Formula; System; Method; Remark; Result
amorphous InGaZnO_x (In/Ga/Zn molar ratio 2/3/1); O atom (bonded to 1 In and 2 Ga at 1.84 to 2.10 Å) (the lower in coupling of 2 such), defect-free, melt-quenched sample 4; DFT (r2SCAN); "such values missed their lab check; a learned potential made the glass; the sign means little, as η is near 1"; "nuclear quadrupole coupling constant C_Q of ¹⁷O -5.04 MHz; asymmetry η_Q of the quadrupole coupling tensor 0.90"
amorphous Ga-Zn oxide (Ga:Zn = 1:1); "O atom (bonded to 2 Ga and 2 Zn; to 2 Ga and 1 Zn without the defect; 1.59 Å from the defect) at an O vacancy (charge +2; the missing O was bonded to 3 Ga; nearest metals Ga at 1.8 Å, Ga at 1.8 Å, Ga at 2.3 Å, Zn at 3.3 Å and Zn at 3.4 Å)"; HSE06 on r2SCAN geometries; "such values missed their lab check; a learned potential made the glass; includes a lasting rearrangement of the glass"; nuclear quadrupole coupling constant C_Q of ¹⁷O -3.26 MHz
amorphous Ga-Zn oxide (Ga:Zn = 5:1); "O atom (bonded to 3 Ga; 2.86 Å from the defect) at an O vacancy holding two H (charge 0; as two H on metals; the missing O was bonded to 3 Ga; nearest metals Ga at 1.8 Å, Ga at 2.1 Å, Ga at 2.2 Å, Ga at 3.1 Å and Zn at 3.4 Å)"; HSE06 on r2SCAN geometries; "such values missed their lab check; a learned potential made the glass"; nuclear quadrupole coupling constant C_Q of ¹⁷O 5.40 MHz
a-Ga-Zn-O (cation ratio Ga:Zn = 2:1); "O atom (bonded to 2 Ga and 2 Zn; to 2 Ga and 1 Zn without the defect; 3.05 Å from the defect) at interstitial H (charge -1; as a hydroxyl; nearest metals Ga at 2.5 Å, Ga at 2.5 Å, Ga at 2.6 Å, Ga at 3.0 Å and Ga at 3.1 Å)"; LAK on r2SCAN geometries; "such values missed their lab check; a learned potential made the glass; metals trap two of the electrons; includes a lasting rearrangement of the glass"; nuclear quadrupole coupling constant C_Q of ¹⁷O 3.06 MHz
amorphous In-Ga-Zn oxide (In:Ga:Zn = 3:1:1); "O atom (bonded to 3 In and 1 Ga; to 2 In and 1 Ga without the defect; 3.04 Å from the defect) at an O vacancy holding one H (charge -1; as H on metal; the missing O was bonded to 2 In and 2 Zn; nearest metals Zn at 1.7 Å, Zn at 1.9 Å, In at 2.4 Å, Zn at 2.5 Å and Ga at 3.2 Å)"; DFT (r2SCAN); "such values missed their lab check; a learned potential made the glass; it may ionize in a larger cell; metals trap two of the electrons, and in HSE06 such forms are almost never as stable as charge +1; includes a lasting rearrangement of the glass"; "nuclear quadrupole coupling constant C_Q of ¹⁷O 3.68 MHz; asymmetry η_Q of the quadrupole coupling tensor 0.53"
a-In-Ga-O (cation ratio In:Ga = 2:1); "O atom (bonded to 2 In and 1 Ga; 3.27 Å from the defect) at an O vacancy (charge 0; the missing O was bonded to 2 In and 1 Ga; nearest metals In at 1.7 Å, In at 1.9 Å, Ga at 2.0 Å, In at 3.6 Å and In at 3.8 Å)"; DFT (r2SCAN); "such values missed their lab check; a learned potential made the glass"; "nuclear quadrupole coupling constant C_Q of ¹⁷O -2.27 MHz; asymmetry η_Q of the quadrupole coupling tensor 0.70"
Ga₂O₃ in the amorphous phase; "O atom (bonded to 3 Ga; 2.58 Å from the defect) at an O vacancy (charge +2; the missing O was bonded to 3 Ga; nearest metals Ga at 1.6 Å, Ga at 2.1 Å, Ga at 2.2 Å, Ga at 3.1 Å and Ga at 3.3 Å)"; HSE06 on r2SCAN geometries; "such values missed their lab check; a learned potential made the glass; includes a lasting rearrangement of the glass"; nuclear quadrupole coupling constant C_Q of ¹⁷O 5.42 MHz
amorphous Ga-Zn oxide (Ga:Zn = 1:2); "O atom (bonded to 1 Ga and 2 Zn; 3.54 Å from the defect) at interstitial H (charge +1; as a hydroxyl; nearest metals Zn at 2.4 Å, Ga at 2.4 Å, Zn at 2.5 Å, Zn at 2.7 Å and Ga at 2.9 Å)"; DFT (r2SCAN); "such values missed their lab check; a learned potential made the glass"; "nuclear quadrupole coupling constant C_Q of ¹⁷O 4.69 MHz; asymmetry η_Q of the quadrupole coupling tensor 0.37"
In₂O₃ in the amorphous phase; "O atom (neighbours In at 2.07 Å (which has 4 O), In at 2.14 Å (5 O), In at 2.19 Å (6 O), In at 2.25 Å (5 O); 2.76 Å from the defect) at interstitial H (charge -1; as H on metal; nearest metals In at 1.9 Å, In at 2.8 Å, In at 2.8 Å, In at 3.1 Å and In at 3.5 Å)"; HSE06 on r2SCAN geometries; "such values missed their lab check; a learned potential made the glass; usually not the lowest form at this charge"; "nuclear quadrupole coupling constant C_Q of ¹⁷O -2.80 MHz; asymmetry η_Q of the quadrupole coupling tensor 0.73"
a-In-Ga-O (cation ratio In:Ga = 1:1); "O atom (bonded to 2 In and 1 Ga; 3.06 Å from the defect) at interstitial H (charge +1; as a hydroxyl; nearest metals In at 2.5 Å, Ga at 2.7 Å, In at 2.7 Å, In at 2.8 Å and Ga at 2.9 Å)"; HSE06 on r2SCAN geometries; "such values missed their lab check; a learned potential made the glass"; nuclear quadrupole coupling constant C_Q of ¹⁷O 5.00 MHz
amorphous InGaZnO_x (In/Ga/Zn molar ratio 1/3/6); "O atom (neighbours Ga at 1.88 Å (which has 5 O), Zn at 1.88 Å (4 O), Zn at 1.92 Å (4 O); 3.15 Å from the defect) at interstitial H (charge -1; as H on metal; nearest metals Zn at 1.6 Å, Zn at 1.9 Å, Zn at 2.7 Å, Ga at 2.9 Å and Zn at 3.3 Å)"; LAK on r2SCAN geometries; "such values missed their lab check; a learned potential made the glass; usually not the lowest form at this charge; includes a lasting rearrangement of the glass"; "nuclear quadrupole coupling constant C_Q of ¹⁷O 5.48 MHz; asymmetry η_Q of the quadrupole coupling tensor 0.10"
amorphous InGaZnO_x (In/Ga/Zn molar ratio 1/4/1); "O atom (bonded to 1 In, 2 Ga and 1 Zn; 3.74 Å from the defect) at an O vacancy holding one H (charge -1; as H on metal; the missing O was bonded to 1 In, 1 Ga and 1 Zn; nearest metals Zn at 2.2 Å, Ga at 2.2 Å, In at 2.5 Å, Ga at 2.8 Å and Zn at 3.1 Å)"; LAK on r2SCAN geometries; "such values missed their lab check; a learned potential made the glass; it may ionize in a larger cell; metals trap two of the electrons, and in HSE06 such forms are almost never as stable as charge +1"; nuclear quadrupole coupling constant C_Q of ¹⁷O 3.03 MHz
a-In-Zn-O (cation ratio In:Zn = 1:2); "O atom (bonded to 2 In and 1 Zn; 2.78 Å from the defect) at an O vacancy (charge 0; the missing O was bonded to 2 In and 1 Zn; nearest metals Zn at 1.6 Å, In at 1.7 Å, In at 1.8 Å, In at 3.3 Å and Zn at 3.6 Å)"; DFT (r2SCAN); "such values missed their lab check; a learned potential made the glass"; "nuclear quadrupole coupling constant C_Q of ¹⁷O 5.57 MHz; asymmetry η_Q of the quadrupole coupling tensor 0.67"
InGaZnO₄ in the amorphous phase; "O atom (bonded to 2 In, 1 Ga and 1 Zn; 2.82 Å from the defect) at an O vacancy with one H 2.7 Å away (charge -1; as H on metal; the missing O was bonded to 1 In and 2 Zn; the metals nearest to the vacant site are Zn at 1.2 Å, Zn at 1.8 Å, In at 2.3 Å, Ga at 2.9 Å and Ga at 2.9 Å)"; HSE06 on r2SCAN geometries; "such values missed their lab check; a learned potential made the glass; metals trap two of the electrons, and in HSE06 such forms are almost never as stable as charge +1"; nuclear quadrupole coupling constant C_Q of ¹⁷O -1.83 MHz
amorphous InGaZnO_x (In/Ga/Zn molar ratio 1/3/2); "O atom (bonded to 1 In, 2 Ga and 1 Zn; 3.71 Å from the defect) at interstitial H (charge +1; as a hydroxyl; nearest metals Ga at 2.4 Å, Ga at 2.5 Å, Ga at 2.5 Å, Zn at 2.6 Å and In at 3.1 Å)"; LAK on r2SCAN geometries; "such values missed their lab check; a learned potential made the glass"; nuclear quadrupole coupling constant C_Q of ¹⁷O -2.36 MHz
a-In-Ga-O (cation ratio In:Ga = 1:2); "O atom (bonded to 3 Ga; 3.91 Å from the defect) at an O vacancy with one H 2.3 Å away (charge -1; as H on metal; the missing O was bonded to 1 In and 3 Ga; the metals nearest to the vacant site are Ga at 1.6 Å, Ga at 1.7 Å, Ga at 2.3 Å, In at 2.7 Å and Ga at 3.3 Å)"; HSE06 on r2SCAN geometries; "such values missed their lab check; a learned potential made the glass; metals trap two of the electrons, and in HSE06 such forms are almost never as stable as charge +1"; nuclear quadrupole coupling constant C_Q of ¹⁷O 5.78 MHz